1. Mg2SeI2, neutral missing Mg atom in a sheet, 35-atom cell: GGA-PBEsol theoretical largest eigenvalue gap in the neighborhood of the Fermi level 2.675 eV, theoretical energy gap between occupied and unoccupied states 0.000 eV